Calculated properties

Formula & Case & Method & Remark & ΔE vs. Pca2_1 [meV per formula unit] \\
\hline
Gd/Ta-codoped HfO$_2$ in the antipolar Pbca phase, 3.12 cation% Gd and 3.12 cation% Ta & fully relaxed Hf$_{30}$GdTaO$_{64}$ supercell, one special quasi-random structure & DFT (PBEsol) & not checked against measurements & -16.9 \\
tetragonal polymorph of ZrO$_2$ (P42/nmc) with 3.12% of its cation sites taken by Al and 3.12% by Ta & fully relaxed Zr$_{30}$AlTaO$_{64}$ supercell, one special quasi-random structure & HSE06 on r2SCAN+rVV10 geometries & the same calculation in r2SCAN+rVV10 missed its lab check & 16.6 \\
t-Hf$_{0.5}$Zr$_{0.5}$O$_2$ (space group P42/nmc) co-doped with 3.12% Gd and 3.12% Sc on cation sites plus 1.56% compensating V_O per O site & fully relaxed Hf$_{15}$Zr$_{15}$GdScO$_{63}$ supercell, one special quasi-random structure & r2SCAN+rVV10 & this method missed its lab check & 22.7 \\
monoclinic P21/c ZrO$_2$ with 18.8% cation-site Y doping and 4.69% of O sites vacant for charge compensation & fully relaxed Zr$_{26}$Y$_6$O$_{61}$ supercell, one special quasi-random structure & HSE06 on r2SCAN+rVV10 geometries & not checked against measurements; the polar phase is strongly distorted; a more distorted form of the stress-free polar phase is lower & -36.4 \\
t-HfO$_2$ (space group P42/nmc) co-doped with 6.25% Y and 3.12% Ti on cation sites plus 1.56% compensating V_O per O site & fully relaxed Hf$_{29}$Y$_2$TiO$_{63}$ supercell, one special quasi-random structure & DFT (r2SCAN) & the same calculation in r2SCAN+rVV10 missed its lab check & 28.7 \\
antipolar o-Hf$_{0.5}$Zr$_{0.5}$O$_2$ (Pbca) containing 12.5% Al and 6.25% Ce on a cation basis plus compensating V_O on 3.12% of the O sublattice & fully relaxed Hf$_{13}$Zr$_{13}$Al$_4$Ce$_2$O$_{62}$ supercell, one special quasi-random structure & HSE06 on r2SCAN+rVV10 geometries & not checked against measurements & 7.6 \\
tetragonal (P42/nmc) ZrO$_2$ doped with Si on 3.12% of the cation sites, plus uncompensated vacancies on 3.12% of the O sites & fully relaxed Zr$_{31}$SiO$_{62}$ supercell, one special quasi-random structure & DFT (r2SCAN) & the same calculation in r2SCAN+rVV10 missed its lab check & -8.3 \\
tetragonal (P42/nmc) phase of HfO$_2$ doped with Cd on 3.12% of cation sites, with 1.56% of the O sites vacant for charge compensation & fully relaxed Hf$_{31}$CdO$_{63}$ supercell, one special quasi-random structure & DFT (PBEsol) & the same calculation in r2SCAN+rVV10 missed its lab check; the tetragonal cell has distorted in this method & 56.5 \\
tetragonal (P42/nmc) phase of Hf$_{0.5}$Zr$_{0.5}$O$_2$ doped with Be on 3.12% of cation sites, with 1.56% of the O sites vacant for charge compensation & fully relaxed Zr$_{16}$Hf$_{15}$BeO$_{63}$ supercell, one special quasi-random structure & DFT (LDA) & the same calculation in r2SCAN+rVV10 missed its lab check & 5.7 \\
Pbcn HfO$_2$ with Si on 3.12% of cation sites and uncompensated O vacancies on 1.56% of O sites & fully relaxed Hf$_{31}$SiO$_{63}$ supercell, one special quasi-random structure & DFT (r2SCAN) & not checked against measurements & 30.9 \\
tetragonal (P42/nmc) Hf0.5Zr0.5O2 with Zn on 6.25% of the cation sites and compensating vacancies on 3.12% of the O sites & stress-free, one quasi-random Hf15Zr15Zn2O62 cell & r2SCAN+rVV10 & this method missed its lab check & 5.7 \\
Te-doped antipolar orthorhombic Pbca HfO$_2$ with 6.25% of the cation sites occupied by Te & fully relaxed Hf$_{30}$Te$_2$O$_{64}$ supercell, one special quasi-random structure & DFT (r2SCAN) & not checked against measurements & -3.7 \\
Si-substituted Hf$_{0.5}$Zr$_{0.5}$O$_2$ with the tetragonal P42/nmc structure and an Si cation fraction of 6.25% & fully relaxed Hf$_{15}$Zr$_{15}$Si$_2$O$_{64}$ supercell, one special quasi-random structure & HSE06 on r2SCAN+rVV10 geometries & the same calculation in r2SCAN+rVV10 missed its lab check; the tetragonal cell is distorted, and is tetragonal only on average & -19.6 \\
tetragonal (P42/nmc) HfO$_2$ with Zr on 25% of the cation sites, the dopants occupying adjacent cation planes in turn, normal to the b axis of the polar phase & Hf$_{24}$Zr$_8$O$_{64}$ supercell, cell shape and volume relaxed to zero stress & r2SCAN+rVV10 & this method missed its lab check & 67.7 \\
antipolar o-ZrO$_2$ (Pbca) containing 6.25% Ga and 6.25% Sc on a cation basis plus compensating V_O on 3.12% of the O sublattice & fully relaxed Zr$_{28}$Ga$_2$Sc$_2$O$_{62}$ supercell, one special quasi-random structure & HSE06 on r2SCAN+rVV10 geometries & not checked against measurements; the polar phase is strongly distorted & 8.7 \\
tetragonal (P42/nmc) ZrO2 with Pb on 3.12% of the cation sites and compensating vacancies on 1.56% of the O sites & stress-free, one quasi-random Zr31PbO63 cell & DFT (r2SCAN) & the same calculation in r2SCAN+rVV10 missed its lab check & 29.3 \\
antipolar o-HfO$_2$ (Pbca) containing 3.12% La and 3.12% Gd on a cation basis plus compensating V_O on 1.56% of the O sublattice & fully relaxed Hf$_{30}$LaGdO$_{63}$ supercell, one special quasi-random structure & HSE06 on r2SCAN+rVV10 geometries & not checked against measurements & -12.4 \\
monoclinic P21/c Hf$_{0.5}$Zr$_{0.5}$O$_2$ with 18.8% cation-site Al doping and 4.69% of O sites vacant for charge compensation & fully relaxed Hf$_{13}$Zr$_{13}$Al$_6$O$_{61}$ supercell, one special quasi-random structure & r2SCAN+rVV10 & not checked against measurements & -64.8 \\
t-ZrO$_2$ (space group P42/nmc) co-doped with 6.25% La and 3.12% Si on cation sites plus 1.56% compensating V_O per O site & fully relaxed Zr$_{29}$La$_2$SiO$_{63}$ supercell, one special quasi-random structure & HSE06 on r2SCAN+rVV10 geometries & the same calculation in r2SCAN+rVV10 missed its lab check & -32.3 \\
antipolar o-Hf$_{0.5}$Zr$_{0.5}$O$_2$ (Pbca) containing 6.25% Gd and 6.25% Ga on a cation basis plus compensating V_O on 3.12% of the O sublattice & fully relaxed Hf$_{14}$Zr$_{14}$Gd$_2$Ga$_2$O$_{62}$ supercell, one special quasi-random structure & DFT (PBEsol) & not checked against measurements & 1.6 \\
antipolar orthorhombic (Pbca) HfO2 with Fe on 12.5% of the cation sites and compensating vacancies on 3.12% of the O sites & stress-free, one quasi-random Hf28Fe4O62 cell & r2SCAN+rVV10 & not checked against measurements; an electronic state is unsure & -8.4 \\
tetragonal (P42/nmc) Hf0.5Zr0.5O2 with Er on 12.5% of the cation sites and compensating vacancies on 3.12% of the O sites & stress-free, one quasi-random Hf14Zr14Er4O62 cell & r2SCAN+rVV10 & this method missed its lab check & -13.3 \\
Lu/Ta-codoped ZrO$_2$ in the antipolar Pbca phase, 6.25 cation% Lu and 6.25 cation% Ta & fully relaxed Zr$_{28}$Lu$_2$Ta$_2$O$_{64}$ supercell, one special quasi-random structure & DFT (PBEsol) & not checked against measurements & -11.7 \\
Ti-doped antipolar orthorhombic Pbca ZrO$_2$ with 18.8% of the cation sites occupied by Ti & fully relaxed Zr$_{26}$Ti$_6$O$_{64}$ supercell, one special quasi-random structure & DFT (r2SCAN) & not checked against measurements & 8.9 \\